Nb2W2CN3 (space group P3m1), Bi substituting for W (site 1 of 4), 8.33% Bi by r2SCAN+SOC → electronic DOS in a window of about ±0.4 eV centered on the Fermi energy 0.259 states/eV per atom
Ti3Ta2Nb2Ru7 (space group Pm), neutral Ta vacancy (site 1 of 2), 28-atom cell by vdW-DF → electronic DOS in a window of about ±0.4 eV centered on the Fermi energy 0.682 states/eV per atom
Ba8La (space group I4/mmm), neutral vacant Ba site (next to 10 Ba and 2 La), 27-atom supercell by HSE06 → electronic DOS in a window of about ±0.4 eV centered on the Fermi energy 1.448 states/eV per atom
CrCu7 (space group Fm-3m), neutral antisite Cu on the Cr sublattice, 32-atom supercell by PBEsol → electronic DOS in a window of about ±0.4 eV centered on the Fermi energy 0.386 states/eV per atom, spin polarization around the Fermi energy 0.88 %, total magnetic moment per cell 11.71 μB, largest on-site spin moment 3.191 μB
C3Si5 (space group P3m1), neutral vacant Si site (site 3 of 5), 32-atom supercell by LDA → electronic DOS in a window of about ±0.4 eV centered on the Fermi energy 0.107 states/eV per atom
Ir2Rh7 (space group P-31m) by PBEsol → electronic DOS in a window of about ±0.4 eV centered on the Fermi energy 1.237 states/eV per atom
rutile O2V, Se incorporated on the O sublattice, with 25% selenium by MS0 → electronic DOS in a window of about ±0.4 eV centered on the Fermi energy 0.387 states/eV per atom, spin polarization around the Fermi energy 81.19 %, total magnetic moment per cell 2.25 μB, largest on-site spin moment 1.416 μB
ordered TaMoS1.5Se2.5 (space group P3m1), neutral vacant Ta site (next to 3 S and 3 Se), 36-atom supercell by SCAN → electronic DOS in a window of about ±0.4 eV centered on the Fermi energy 0.281 states/eV per atom
TaNb7 (space group I4/mmm) by r2SCAN → electronic DOS in a window of about ±0.4 eV centered on the Fermi energy 1.377 states/eV per atom
AgGe3La2Zn4 (space group P-4m2) by HSE06 → electronic DOS in a window of about ±0.4 eV centered on the Fermi energy 0.211 states/eV per atom
Ni15SbSn4 (space group P4/mmm), Bi incorporated on the Sn sublattice (site 1 of 2), with 25% bismuth by LDA (remark: doubtful: the average over energy may be far from the value at the Fermi level itself, and can even change the other way) → electronic DOS in a window of about ±0.4 eV centered on the Fermi energy 0.651 states/eV per atom
BaHg2 (space group Imma), neutral vacant Ba site, 24-atom supercell by PBEsol → electronic DOS in a window of about ±0.4 eV centered on the Fermi energy 0.726 states/eV per atom
CaCu2Zn2 (space group I4/mmm), Ag incorporated on the Zn sublattice, site fraction 1/10 by HISS → electronic DOS in a window of about ±0.4 eV centered on the Fermi energy 0.348 states/eV per atom
Zr4C2SbAs (space group P-6m2), neutral O interstitial, 32-atom cell by r2SCAN → electronic DOS in a window of about ±0.4 eV centered on the Fermi energy 0.388 states/eV per atom
S5Se5Ta2W3 (space group Cm), neutral W self-interstitial, 30-atom supercell by HSE06+D3(BJ) → electronic DOS in a window of about ±0.4 eV centered on the Fermi energy 0.143 states/eV per atom
Nb2Pd9Y (space group P4/mmm), neutral vacant Pd site (site 2 of 4), 24-atom supercell by HISS → electronic DOS in a window of about ±0.4 eV centered on the Fermi energy 0.433 states/eV per atom
HfZrGe2 (space group R-3m), neutral Zr vacancy, 28-atom cell by r2SCAN → electronic DOS in a window of about ±0.4 eV centered on the Fermi energy 0.334 states/eV per atom
B2PV5 (space group I4/mcm), neutral antisite P on the vanadium sublattice (14-fold site), 32-atom supercell by PBEsol → electronic DOS in a window of about ±0.4 eV centered on the Fermi energy 0.460 states/eV per atom
Sc5Si2Te (space group Fmmm), P incorporated on the Te sublattice, site fraction 1/4 by r2SCAN → electronic DOS in a window of about ±0.4 eV centered on the Fermi energy 1.149 states/eV per atom
Zr3In (space group I4/mmm), neutral Zr vacancy (site 1 of 2), 36-atom cell by r2SCAN → electronic DOS in a window of about ±0.4 eV centered on the Fermi energy 0.930 states/eV per atom
GeLa2Ni4P3 (space group Cmm2), Se incorporated on the P sublattice (site 3 of 3), site fraction 1/9 by r2SCAN+SOC → electronic DOS in a window of about ±0.4 eV centered on the Fermi energy 0.557 states/eV per atom
face-centered cubic Au, substitutional Si, site fraction 1/27 by r2SCAN → electronic DOS in a window of about ±0.4 eV centered on the Fermi energy 0.304 states/eV per atom
Au2In2SbSn (space group P-4m2) by r2SCAN → electronic DOS in a window of about ±0.4 eV centered on the Fermi energy 0.381 states/eV per atom
K2PtCl6-type Br6K2Ru, neutral K self-interstitial, 36-atom supercell by SCAN+rVV10 → electronic DOS in a window of about ±0.4 eV centered on the Fermi energy 0.334 states/eV per atom, spin polarization around the Fermi energy -97.70 %, total magnetic moment per cell 7 μB, largest on-site spin moment 1.348 μB
Sr3HfAl2O9 (space group P-3m1), neutral O vacancy (next to 1 Al and 1 Hf), 45-atom cell by HSE06 → electronic DOS in a window of about ±0.4 eV centered on the Fermi energy 0.313 states/eV per atom
Al2OSc6 (space group Fm-3m), C incorporated on the O sublattice, site fraction 1/4 by HSE12 → electronic DOS in a window of about ±0.4 eV centered on the Fermi energy 0.713 states/eV per atom
ordered Hf0.25Zr0.75P (space group Pm-3m), As incorporated on the P sublattice (next to 2 Hf and 4 Zr), site fraction 1/16 by HISS → electronic DOS in a window of about ±0.4 eV centered on the Fermi energy 0.344 states/eV per atom
CCr3N (space group Cmcm) by LDA → electronic DOS in a window of about ±0.4 eV centered on the Fermi energy 0.854 states/eV per atom
Al6Ni5Pt (space group P4/mmm) by vdW-DF2 → electronic DOS in a window of about ±0.4 eV centered on the Fermi energy 0.399 states/eV per atom
Ti7Al (space group Fm-3m), Si substituting for Al, 1 in 4 by r2SCAN+D3(BJ)-ATM → electronic DOS in a window of about ±0.4 eV centered on the Fermi energy 1.341 states/eV per atom
1T-S2V, Fe incorporated on the vanadium sublattice, with 25% iron by LDA → electronic DOS in a window of about ±0.4 eV centered on the Fermi energy 0.515 states/eV per atom, total magnetic moment per cell 0.000 μB, largest on-site spin moment 0.000 μB
KCu4S3 (space group P4/mmm) by r2SCAN → electronic DOS in a window of about ±0.4 eV centered on the Fermi energy 0.510 states/eV per atom